Simulation summary

When a copper substitutional on nickel in VNi2Al (P4/mmm) (sublattice concentration 1/16) is calculated with DFT-PBEsol, the substitutional energy is 0.78 eV.
We ran DFT (r2SCAN) on a (100)-oriented surface of ordered Cd0.6Zn0.4Te (I-4m2) (slab thickness = 6.7 Å) and found that its electron affinity (EA) is 3.54 eV.
We ran DFT (r2SCAN) on Ba2Au5Ga (I4mm) and found that its formation energy is -0.62 eV/atom.
We ran hybrid DFT (HSE06) on a neutral Fe interstitial in LaFeSi3 (I4mm) (25-atom cell) (remark: doubtful: the average over energy may be far from the value at the Fermi level itself, and can even change the other way) and found that its electronic DOS in a window of about ±0.4 eV centered on the Fermi energy is 0.308 states/eV per atom.
When a bismuth substitutional on sulfur (site 1 of 3) in BeLa3AlS7 (P6_3) (sublattice concentration 1/28) is calculated with optB86b-vdW (remark: doubtful: it includes the strain energy of another functional's geometry), the substitutional energy is 4.69 eV.
When Sc2GeN (R-3m) is calculated with DFT (LDA), the electronic DOS in a window of about ±0.4 eV centered on the Fermi energy is 0.303 states/eV per atom.
When a (010)-oriented surface of AgGeSiP3 (Cm) (slab thickness = 3.8 Å) is calculated with DFT-PBEsol, the calculated minimum direct band gap is 0.958 eV.
When a (001) film of Pb2O3 (about 9 Å thick) is calculated with hybrid DFT (HSE06), the calculated electronic band gap is 1.60 eV.
We ran DFT (r2SCAN) on a (101)-oriented surface of Ag4Al3 (I4/mmm) (slab thickness = 8.5 Å) and found that its work function φ is 4.14 eV.
We ran HISS on the (101) surface of Zr2TaGe2 (P4/mbm) (9.9 Å film) and found that its calculated electronic band gap is 0.00 eV.
We ran optB88-vdW on Y8ON5 (Cmmm) (remark: doubtful: it includes the strain energy of another functional's geometry) and found that its E_mix (ref. Y4N3 and Y4O3, both I4/mmm) is -10.61 meV per atom.
When the neutral fluorine vacancy in PdAg2F6 (P-31m) (cell size N_atoms = 27) is calculated with DFT-PBEsol, the net spin magnetic moment per cell is 1 μB and the maximum atom-resolved spin moment is 0.425 μB.
When a neutral Si interstitial in Zr5TaSi4 (P4/m) (30-atom cell) is calculated with hybrid DFT (HSE06), the electronic DOS in a window of about ±0.4 eV centered on the Fermi energy is 0.394 states/eV per atom.
We ran DFT-PBEsol on Ge substituting for O (site 4 of 5) in monoclinic InVO4 (C2/m) (1 in 16) and found that its substitutional energy is 4.40 eV.
When a phosphorus substitutional on sulfur (site 2 of 3) in TiMn2S6 (P-3m1) (sublattice concentration 1/24) is calculated with r2SCAN+rVV10, the electronic DOS in a window of about ±0.4 eV centered on the Fermi energy is 0.201 states/eV per atom, the spin polarization around the Fermi energy is 27.22 %, the net spin magnetic moment per cell is 23.38 μB and the maximum atom-resolved spin moment is 3.185 μB.
When Ag6SbAsO8 (P23) is calculated with DFT (r2SCAN), the electronic DOS in a window of about ±0.4 eV centered on the Fermi energy is 0.331 states/eV per atom.